Calculated properties

According to r2SCAN+D4, Ag2 Br6 Hf1 (R-3, no. 148) has a volume of 28.9 Å3/atom.
At the r2SCAN meta-GGA level, MAX-phase Ta2GaC shows a B0 of 211 GPa.
At the r2SCAN+rVV10 level, Ag1 Al1 Hg2 S4 (I-42m, no. 121) shows an E_form of -0.54 eV per atom.
At the r2SCAN+rVV10 level, Bi16 Ga32 P15 Si1 (P-4, no. 81) (spin-unpolarized) shows a ρ_calc of 6.28 g cm⁻³, a cohesion energy of 3.24 eV per atom and a Fermi-level density of states of 0.124 per eV per atom.